| formula | space group | theory | compression modulus [GPa] |
|---|---|---|---|
| Bi2CuO12Se4 | P2_1/c, No. 14 | r²SCAN | 35 |
| Au3GeMg4 | P4/mmm, No. 123 | r²SCAN | 81 |